First-principles data

crystal	space group	system	theory	remark	orientationally averaged effective hole mass (harmonic average) [mₑ]
ZnMg3S3Se	Pmm2, #25	-3% equibiaxial strain in (001)	GGA-PBEsol	doubtful	0.799